DFT results

Q: What does PBEsol on HSE06 geometries give for the fluorine–titanium complex (F_O–Ti_Hf) in HfO₂ in Pca2₁ (charge +2, spin 1/2, on the O site with 3 Hf at a mean 2.10 Å, about C1 symmetry, nucleus: F with 2 Hf at 2.10 to 2.22 Å and 1 Ti at 2.47 Å, part of the defect, 2.77 Å from the atom with the most spin) (remark: the electron may be partly the host's own; in a test radical the isotropic part was over 25% off the all-electron value)?
A: The isotropic ¹⁹F hyperfine coupling a is -6.05 MHz and the axial ¹⁹F hyperfine coupling b (A∥ = a + 2b) is 1.96 MHz.